Computed values

1. NiAs-type CrSe (space group P63/mmc): r2SCAN+rVV10, by a search for non-collinear orders net magnetic moment (non-collinear calculation) 2.24 μB per formula unit
2. NbVO4F2 (space group P1): r2SCAN+rVV10 total magnetic moment per atom 0.00 Bohr magnetons per atom
3. Pb2InGaTe5 (space group P3m1): r2SCAN+rVV10 calculated VBM–CBM gap 0.00 eV
4. CdFe2OTe3 (space group Pmc21, #26): DFT (r2SCAN) volume per atom 31.1 Å^3/atom
5. Ti9Rh7Bi8 (space group F-43m, #216): r2SCAN+rVV10 (remark: the magnetic order is undecided) site magnetic moment (max.) 1.47 μ_B, saturation magnetization 0.12 T
6. NaBaB11C (space group Imm2, #44): hybrid DFT (HSE06) calculated VBM–CBM gap 1.06 eV
7. TiCo2Be (space group Fm-3m), (110) surface, no spin: DFT (r2SCAN) surface energy 2.94 J m-2
8. ReFePt2 (space group I4/mmm): DFT (r2SCAN) volume per atom 14.2 Å^3/atom